Calculated properties

3C-GaP, gallium interstitial, charge +1, atom: Ga with 4 P at 2.30 to 2.46 Å and 1 Ga at 2.57 Å, bonded to the defect's own Ga / HSE06 ΔSCF on r2SCAN geometries (remark: such values missed their lab check, which had only other elements) / E_B(Ga 2p) − E_B(Ga 2p, perfect crystal): 0.49 eV
dipolar dissociation (DD) channel e⁻ + ZrFCl₂ → F⁻ + [ZrCl₂]⁺ + e⁻ (gas phase) / B2GP-PLYP-D3(BJ)//ωB97X-D3(BJ) (remark: not checked against measurements) / 0 K thermochemical threshold energy: 10.69 eV